First-principles data

At the DD-r2SCANH level, MgCdSSe in Pmc21 shows a computed widest gap near the Fermi level of 3.552 eV and a computed gap between filled and empty levels of 3.552 eV. According to HSE06, N substituting for O in Sc3PdO in Cmcm (1 in 6) has a density of states within about 0.4 eV of the Fermi level of 0.559 states/eV per atom. At the CAM-B3LYP level, YRhZn2Cd2 in Imm2 (remark: doubtful: the cell and its end members may not have kept one structure) shows an energy of mixing from YRhZn4 and YRhCd4 in the F-43m structure of 38.70 meV/atom. At the r2SCAN+D3(BJ) level, LiRbTe in No. 129 shows a volume of 31.6 Å³ per atom. At the SG4 level, the (110) surface of Hf4ZrC5 in I4/m (20.7 Å film) shows a density of states within about 0.2 eV of the Fermi level of 0.131 states/eV per atom. At the r2SCAN+D3(BJ) level, ordered GaTe₀.₃₇₅Se₀.₆₂₅ in No. 8 shows a computed smallest direct gap of 1.053 eV. According to HSE12s, the (100) surface of SrCaSb in I4/mmm (9.7 Å film) has a computed band gap of 0.23 eV. At the r²SCAN level, TcLaNa₂N₄ in No. 5 shows a median energy of the optical transitions of 4.715 eV.